Computed values

Compound & Symmetry & Case & Theory & Result \\
\hline
HgSn$_{2}$S$_{3}$ & I4/mmm, no. 139 & - & rVV10 & density of states N(E) averaged over approximately E$_{F}$ ± 0.2 eV 0.321 states/eV per atom; Hill-averaged shear modulus G$_{H}$ 18.01 GPa; VRH Young's modulus 48.85 GPa; elastic stiffness c11 90.76 GPa; elastic stiffness c12 49.60 GPa; elastic stiffness c13 37.76 GPa \\
W$_{6}$Mo & C2/m, no. 12 & at 6 GPa & r2SCAN meta-GGA & d$_{max}$ from W to its first coordination shell 2.734 Å; volumetric strain -1.824 % \\